{"formula": "enargite-type Cu3PS4", "case": "neutral vacancy on the Cu sublattice (VCu) (site 2 of 2), relative to the pure elements, supercell of 32 atoms", "xc": "r2SCAN", "formation energy [eV]": 0.5}